Formula	Space group	System	Functional	Result
MgTi₂P₂O₁₀	P2₁/c, No. 14	[010]–[100] shear strain: +1.5%	DFT-PBEsol	mean distance to the nearest neighbour 1.627 Å; shortest distance from P to its first shell of neighbours 1.534 Å; longest distance from P to its first shell of neighbours 1.548 Å
RbAlPBr	Cc	on the lattice of RbFePBr	DFT-PBEsol	mean distance to the nearest neighbour 2.572 Å; mean distance from the Al site to its 2 nearest neighbours 2.230 Å
AlGa3P4	P-43m	+2.4% biaxial strain in the (001) plane, other dimensions held	DFT-PBEsol	mean distance to the nearest neighbour 2.395 Å; shortest distance from P to its first shell of neighbours 2.394 Å; longest distance from P to its first shell of neighbours 2.397 Å
ordered SnS₀.₅Se₀.₅	-	2D slab	DFT-PBEsol	mean distance to the nearest neighbour 2.627 Å; height between the outermost atoms 2.753 Å; lattice constant a 4.128 Å; lattice constant b 4.222 Å; mean distance from the Sn site to its first shell of neighbours 2.824 Å